Computed values

Within DFT (r2SCAN), a Ba substitutional on Sr in SrHg3 in P6_3/mmc, No. 194 (Ba doping level: 16.7%) is found to have a density of states within about 0.4 eV of the Fermi energy of 0.536 states/eV per atom.

Within DFT (PBEsol), Co substituting for Cr (site 1 of 2) in Cr3C2 in Cmcm (1 in 18) is found to have a density of states within about 0.4 eV of the Fermi energy of 0.769 states/eV per atom.

Within optB88-vdW, a Te substitutional on P in LaPd4P2 in P4_2/mnm, No. 136 (1 of 8 replaced) is found to have a density of states within about 0.4 eV of the Fermi energy of 0.618 states/eV per atom.

An Au substitutional on vanadium (12-fold site) in V5Se4 in I4/m, No. 87 (1 of 15 replaced) was studied in hybrid DFT (HSE06), where its density of states within about 0.4 eV of the Fermi energy equals 0.470 states/eV per atom.

A Br substitutional on C in Ni3C in R-3c, No. 167 (1 of 8 replaced) was studied in DFT (PBEsol), where its density of states within about 0.4 eV of the Fermi energy equals 0.645 states/eV per atom.

A Bi substitutional on vanadium (site 2 of 2) in Zr3V3C in Fd-3m, No. 227 (1 of 12 replaced) was studied in DFT (PBEsol), where its density of states within about 0.4 eV of the Fermi energy equals 1.169 states/eV per atom.

Within SOGGA, neutral interstitial Te in TiSn3S6Te2 in P3m1, No. 156 (supercell of 36 atoms) (remark: doubtful: the cells may differ in a second way, such as a distortion that only some of them made, so their differences needn't come from the stated change) is found to have a density of states within about 0.4 eV of the Fermi energy of 0.373 states/eV per atom.

Within hybrid DFT (HSE06), Ca3Au4Zn2In2 in P-3m1, No. 164 is found to have a density of states within about 0.4 eV of the Fermi energy of 0.395 states/eV per atom.